Calculated properties

With r²SCAN, we obtain for rubidium mercury bromide (RbHgBr₃) in No. 12 a computed smallest direct gap of 2.636 eV.